Computed values

We ran HSE06 on TaCa2NO3 in Cmcm and found that its theoretical lowest direct band-gap energy E_dir is 2.038 eV.
We ran DD-PBE0 on AgYSr2Se4 in P2/m (pressurized to 4 GPa) and found that its theoretical lowest direct band-gap energy E_dir is 2.169 eV.
We ran evGW0@r2SCAN on monoclinic zinc tungstate (-2.4% axial strain in the [001] direction) and found that its theoretical lowest direct band-gap energy E_dir is 4.974 eV.
When tin monotelluride (SnTe) in P63/mmc is calculated with HSE06, the theoretical lowest direct band-gap energy E_dir is 0.669 eV. In experiments on SnTe (Fm-3m), the band gap is 0.3 eV (0 K).
We ran HSE12 on ordered MgSe0.5Te0.5 in R3m (ε_biax = -3.6% in the (0001) plane) and found that its theoretical lowest direct band-gap energy E_dir is 2.703 eV, its total energy per atom referenced to zero strain is 19.96 meV atom⁻¹ and its avg. in-plane stress (+ = tension) is -3.075 GPa.
When YClBr2 in C2/m is calculated with DD-r2SCANH, the theoretical lowest direct band-gap energy E_dir is 7.004 eV.
When LiNbO3-type ZnGeO3 in R3c (+3.6% shear strain between [1-100] and [11-20]) is calculated with r2SCAN+D3(BJ), the theoretical lowest direct band-gap energy E_dir is 2.407 eV.
When ZrTiGe2O8 in Immm (at 2.5 GPa) is calculated with DD-r2SCANH, the theoretical lowest direct band-gap energy E_dir is 3.889 eV.
When MgBaS2 in Cmcm is calculated with HSE06, the theoretical lowest direct band-gap energy E_dir is 3.447 eV.
We ran HSE06 on GaCuSiO4 in Imma (same cell size and shape as CuInSiO4) and found that its theoretical lowest direct band-gap energy E_dir is 1.024 eV.
We ran HISS+SOC on MgSe2 in Pnnm and found that its theoretical lowest direct band-gap energy E_dir is 2.677 eV.
When Ba2Cu3AgO4 in C2/m (at 3 GPa) is calculated with r2SCANh, the theoretical lowest direct band-gap energy E_dir is 2.708 eV.
When CdAuLaSb2 in P3m1 is calculated with HSE06, the theoretical lowest direct band-gap energy E_dir is 0.580 eV, the harmonic average of the effective mass of holes over crystal directions is 0.099 m_e, the isotropic shear modulus μ (Hill approximation) is 25.95 GPa, the Young's modulus (Voigt–Reuss–Hill average) is 67.21 GPa, the C11 is 113.5 GPa and the C12 is 37.09 GPa.
We ran evGW0@r2SCAN on Cs2LiIrCl6 in P-3m1 and found that its theoretical lowest direct band-gap energy E_dir is 5.147 eV.
We ran RS-DDH on ordered Sr0.75Ca0.25O in Pm-3m (+1% axial strain in the [001] direction) and found that its theoretical lowest direct band-gap energy E_dir is 5.613 eV.
When actinium(III) oxide (Ac2O3) in P-3m1 (pressurized to 16 GPa) is calculated with r2SCAN, the theoretical lowest direct band-gap energy E_dir is 4.253 eV.